Calculated properties

Within HSE06 ΔSCF on r2SCAN+rVV10 geometries, a surface Hf atom (bonded to 5 O and H, and to C of the adsorbate; 0.8 Å below the adsorbate-free surface's top heavy atom) beside intact adsorbed ZnEt2 on bare monoclinic-phase HfO2 (001) substrate (surface coverage 0.95 nm⁻²) (remark: its lab check passed, but had no case like this; the surface is metastable, as it has a lower form; its calibration, in a metal, may not carry over; less sure for a transition metal in a compound) is found to have a binding energy Eb of the hafnium 4f7/2 level with respect to the vacuum level of the surface without adsorbates (calibrated to one measured line) of 22.37 eV.